Computed values

1. Al2PbCaO5 in Cm: WC hole mass (harmonic mean over directions) 1.473 m_e
2. ZnCd2MgTe4 in R3m: r2SCAN meta-GGA hole mass (harmonic mean over directions) 0.297 m_e
3. Cd2GeSiN4 in I-42m, biaxially strained by +3% in the (001) plane, cell otherwise fixed: MS-B86bl (remark: doubtful: the gap is so narrow that the bands may be inverted) hole mass (harmonic mean over directions) 1.553 m_e
4. ZnBa4O5 in I4: DFT-LDA hole mass (harmonic mean over directions) 1.563 m_e
5. SrSnTi2O6 in R3, at 4 GPa: DFT (PBEsol) hole mass (harmonic mean over directions) 1.287 m_e
6. KCsI2O6 in Pm: GLLB-SC hole mass (harmonic mean over directions) 0.749 m_e
7. SnSr2O4 in P4_2/ncm, ε_biax = +1.2% in the (001) plane: DFT (PBEsol) hole mass (harmonic mean over directions) 8.872 m_e, energy relative to the unstrained cell 2.098 meV/atom, mean in-plane stress, positive in tension 2.030 GPa
8. C2H6IAs in Pbca: optB88-vdW hole mass (harmonic mean over directions) 3.401 m_e
9. MgAgGaSe3 in Cm: mBEEF hole mass (harmonic mean over directions) 0.905 m_e
10. Mo2CdCaO8 in I-4: DFT (PBEsol) (remark: doubtful) hole mass (harmonic mean over directions) 2.191 m_e
11. CdYAsO in P4/nmm, lattice parameters set to YZnAsO values: DFT-LDA hole mass (harmonic mean over directions) 0.279 m_e
12. SrLa2SnO6 in R-3: DFT-LDA hole mass (harmonic mean over directions) 1.152 m_e